Calculated properties

Compound; Space group; Case; Functional; Remark; Result
RuCoNi2; P-6m2; (11-20) surface, 3.8 Å film; BEEF-vdW; -; "electronic density of states near the Fermi level (within about 0.2 eV) 1.675 states/eV per atom; electron spin polarization in an energy window around E_F -50.66 %; maximum site-projected spin moment 1.905 Bohr magnetons"
Cu2IrMg3(10-10); P-3m1, no. 164; thickness t = 3.8 Å; r²SCAN+SOC; doubtful; electronic density of states near the Fermi level (within about 0.2 eV) 0.333 states/eV per atom